Computed values

compound, symmetry, functional, remark, result
orthorhombic intermetallic Pd₃Ag₄Au₄, Immm, r²SCAN, -, "L* 81; a* value 1; CIELAB b* 8; CIE 1976 a,b chroma 8"
CuNiSnS4, Imma, r²SCAN, -, magnetic moment 0.14 μ_B/atom
orthorhombic Ba₂Sb₂As, Immm, r²SCAN+rVV10, -, 400–700 nm absorption cross section per volume of a sphere in water in the small-particle limit 14 μm²/μm³; 700–1350 nm absorption cross section per volume of a sphere in water in the small-particle limit 3.2 μm²/μm³
tetragonal intermetallic VRh₂Cu, P4/mmm, r²SCAN, -, 400–700 nm absorption cross section per volume of a sphere in water in the small-particle limit 7.5 μm²/μm³; 700–1350 nm absorption cross section per volume of a sphere in water in the small-particle limit 2.3 μm²/μm³
monoclinic CaAsO₂Cl, P2₁/m, r²SCAN, -, energy separation ΔE to the next valence band 0.85 eV
Cu(H2PO2)2, Pbca, r²SCAN+rVV10, -, calculated band gap Eg 1.89 eV
monoclinic Pr₂(C₂O₄)₃·6H₂O, P2₁/c, r²SCAN+rVV10 shifted to the HSE06 gap, 4f levels left out, direct absorption onset at α = 1 μm⁻¹ 5.54 eV; calculated excess of the optical onset over the energy gap 0.28 eV; direct absorption onset at α = 10 μm⁻¹ 6.29 eV; optical absorption coefficient for vertical transitions at a wavelength of 589 nm 0.00 per μm; ideal solar conversion efficiency of a 0.5 micron thick PV cell without phonon-assisted absorption 0.0 %
hexagonal strontium rhodium germanide Sr₂Rh₁₂Ge₇, P6̄, r²SCAN, "metallic, and in good metals electrons carry most of the heat", "B/G 2.57; longitudinal acoustic velocity 5.19 km/s; transverse wave speed cT 2.62 km/s; mean acoustic wave velocity 2.94 km/s; Debye temperature (ΘD) 348 K; κL,min 0.92 W/(m·K)"